DFT results

La2Ag3Al4Ge (space group P-4m2, no. 115) by PET-OMat-S (machine-learned potential) → lowest zone-centre optic mode frequency (negative when imaginary) 28.75 cm^-1
Fe5CoNi (space group R3m, no. 160), (10-10)-plane biaxial strain: +1.5% by DFT-PBEsol (remark: doubtful) → lattice parameter a 2.423 Å, lattice parameter c 42.50 Å, mass per unit volume 9.057 g/cm^3, ⟨dNN⟩ 2.423 Å, minimum first-shell distance around Co 2.423 Å, first-shell Co bond distance (max.) 2.499 Å
Fe6CoPt2Ni (space group P4mm), at 2.5 GPa by TM → calculated band gap 0.0 eV
Fe3Pt2PdNi6 (space group Pmm2, no. 25) by DFT-PBEsol → mass per unit volume 11.82 g/cm^3, ⟨dNN⟩ 2.519 Å, lattice parameter a 3.614 Å, cell length b 3.637 Å, lattice parameter c 10.86 Å, average nearest-neighbor distance at the 12-coordinate Pt site 2.601 Å
Ti2Nb2WRu3 (space group I4mm, no. 107) by DFT-PBEsol → B0 240 GPa
ordered CdSe0.25S0.75 (space group Cmmm, no. 65) by SevenNet-0 (machine-learned potential) → average volume per atom 22 Å^3/atom
Hf2Sn3Te10 (space group P-3m1, no. 164), (0001)-plane biaxial strain: +1% by r²SCAN+D3(BJ) → lattice parameter a 4.092 Å, lattice parameter c 33.46 Å, mass per unit volume 6.808 g/cm^3, ⟨dNN⟩ 2.927 Å, minimum first-shell distance around Sn 2.941 Å, first-shell Sn bond distance (max.) 2.947 Å
Ba2ZrSnS6 (space group Pmn21, no. 31) by SevenNet-l3i5 (machine-learned potential) (remark: without LO-TO splitting) → ω_max(Γ) 344 cm^-1